DFT results

| crystal | symmetry | case | theory | remark | result |
|---|---|---|---|---|---|
| monoclinic HfO2 | P21/c | Re on Hf's site, in its lowest form at each charge | r²SCAN | the supercell may bias an open shell's anisotropy; not checked against measurements | slope of the formation energy with tensile biaxial strain in the (001) plane (charge 0) 64 meV/%; slope of the formation energy with tensile strain under uniaxial stress along [100] (charge 0) -10 meV/% |
| α-Al₂O₃ | - | Mg–F complex (Mg(Al)–F(O)), minimum-energy configuration at every charge state | HSEsol | the supercell may bias an open shell's anisotropy; not checked against measurements | slope of the formation energy with tensile biaxial strain in the (001) plane (charge +1, Fermi level at the valence band top) -82 meV/%; slope of the formation energy with tensile strain under uniaxial stress along [100] (charge +1, Fermi level at the valence band top, minimum over orientations) -47 meV/%; slope of the formation energy with tensile strain under uniaxial stress along [100] (charge +1, Fermi level at the valence band top, maximum over orientations) -2 meV/% |
| ZnGaInO₄ | P2/m | In vacancy defect, cation-ordered supercell, global-minimum configuration found per charge state | HSEsol | the supercell may bias an open shell's anisotropy; not checked against measurements | slope of the formation energy with tensile biaxial strain in the (001) plane (charge -2, Fermi level at the valence band top) -42 meV/%; slope of the formation energy with tensile strain under uniaxial stress along [100] (charge -2, Fermi level at the valence band top) 8 meV/% |
| beta-Si3N4 | P63/m | Cd on Si's site, in its lowest form at each charge | HSE | the spin is unsure; the supercell may bias an open shell's anisotropy; not checked against measurements | slope of the formation energy with tensile biaxial strain in the (001) plane (charge 0) -385 meV/%; slope of the formation energy with tensile strain under uniaxial stress along [100] (charge 0, minimum over orientations) -200 meV/%; slope of the formation energy with tensile strain under uniaxial stress along [100] (charge 0, maximum over orientations) -30 meV/% |
| low quartz (SiO₂) | - | As at the O position, minimum-energy configuration at every charge state | r²SCAN | the supercell may bias an open shell's anisotropy; not checked against measurements | slope of the formation energy with tensile biaxial strain in the (001) plane (charge 0) -138 meV/%; slope of the formation energy with tensile strain under uniaxial stress along [100] (charge 0, minimum over orientations) -104 meV/%; slope of the formation energy with tensile strain under uniaxial stress along [100] (charge 0, maximum over orientations) -32 meV/% |
| bixbyite In2O3 | Ia-3 | F on O's site next to N on O's site, in its lowest form at each charge | r²SCAN | the supercell may bias an open shell's anisotropy; not checked against measurements | slope of the formation energy with tensile biaxial strain in the (001) plane (charge +1, Fermi level at the valence band top, minimum over orientations) -67 meV/%; slope of the formation energy with tensile biaxial strain in the (001) plane (charge +1, Fermi level at the valence band top, maximum over orientations) -33 meV/%; slope of the formation energy with tensile strain under uniaxial stress along [110] (charge +1, Fermi level at the valence band top, minimum over orientations) -46 meV/%; slope of the formation energy with tensile strain under uniaxial stress along [110] (charge +1, Fermi level at the valence band top, maximum over orientations) 1 meV/% |